Simulation summary

Q: What does r2SCAN give for the bound S–vacancy pair, with the vacancy on the Si site, in MoSi₂ in I4/mmm, #139 (remark: not checked against measurements)?
A: The log₁₀ cv for 50% S trapping at 100 °C (cv in vacancies per host atom) is -97.9, the log₁₀ cv for 50% S trapping at 400 °C (cv in vacancies per host atom) is -54.2 and the log₁₀ cv for 50% S trapping at 800 °C (cv in vacancies per host atom) is -34.0.

Task: estimate the PBEsol on rescaled r2SCAN geometries result for the bound S–vacancy pair, with the vacancy on the Ni site, in Ni₃Al in Pm3̄m, #221 (remark: not checked against measurements; run without spin, though r2SCAN would give the crystal moments).
Answer: log₁₀ cv for 50% S trapping at 100 °C (cv in vacancies per host atom) -36.3, log₁₀ cv for 50% S trapping at 400 °C (cv in vacancies per host atom) -21.0 and log₁₀ cv for 50% S trapping at 800 °C (cv in vacancies per host atom) -14.0